Calculated properties

At the AM05 level, a V_Hg^0 center (site 1 of 2) in mercury zinc selenide (Hg2ZnSe3) [P3m1] (24-atom cell) (remark: doubtful: the moment doesn't fit the electron count, so bands are partly filled on this k-mesh) shows a net spin magnetization integrated over the cell of 0.743 μB and a largest single-site spin moment (m_max) of 0.087 μB.

At the MVS level, a Cl_O center in F4 K2 O2 Ru1 [C2/m] (1 in 8) shows a net spin magnetization integrated over the cell of 3.006 μB and a largest single-site spin moment (m_max) of 1.931 μB.

At the r²SCAN+D3(BJ) level, a V_Mo^0 center (site 2 of 2) in ordered W0.25Mo0.75S2 [P-6m2] (48-atom cell) (remark: doubtful) shows a net spin magnetization integrated over the cell of 1.987 μB.

According to GGA-PBEsol, a Lu_Ba center in scheelite-type BaWO4 [I4_1/a] (1 in 4) (remark: doubtful) has a net spin magnetization integrated over the cell of 0.999 μB.

According to LDA, a Sn_Ta center in zinc tantalum oxide (Zn3Ta2O8) [C2/c] (1 in 4) has a net spin magnetization integrated over the cell of 0.986 μB and a largest single-site spin moment (m_max) of 0.261 μB.

At the r²SCAN+rVV10 level, a neutral O interstitial in HFeO2 [P1] (32-atom cell) shows a net spin magnetization integrated over the cell of 0.000 μB and a largest single-site spin moment (m_max) of 3.933 μB.

According to r²SCAN, a Ge_V^0 center in half-Heusler VCoGe (24-atom cell) has a net spin magnetization integrated over the cell of 1 μB and a largest single-site spin moment (m_max) of 0.148 μB.

According to GGA-PBEsol, a Ca_In center in delafossite CuInO2 [R-3m] (1 in 7) has a net spin magnetization integrated over the cell of 1 μB and a largest single-site spin moment (m_max) of 0.114 μB.

According to r²SCAN+rVV10, Pd substituting for Al in chalcopyrite CuAlS2 [I-42d] (1 in 8) (remark: doubtful: the moment doesn't fit the electron count, so bands are partly filled on this k-mesh) has a net spin magnetization integrated over the cell of 1.667 μB and a largest single-site spin moment (m_max) of 0.484 μB.

At the GGA-PBEsol level, Ni substituting for Al in Al2O3 [Pbcn] (1 in 16) shows a net spin magnetization integrated over the cell of 1 μB and a largest single-site spin moment (m_max) of 0.720 μB.

At the HSE level, Cr substituting for Au in L10 AuCu [P4/mmm] (1 in 16) (remark: doubtful) shows a net spin magnetization integrated over the cell of 4.538 μB.

At the rev-vdW-DF2 level, a neutral Cl interstitial in ZrSHCl [R3m] (28-atom cell) (remark: doubtful) shows a net spin magnetization integrated over the cell of 0.323 μB and a largest single-site spin moment (m_max) of 0.070 μB.